## B24C3O2 (No. 8)
r2SCAN+rVV10 results
bulk modulus B: 242 GPa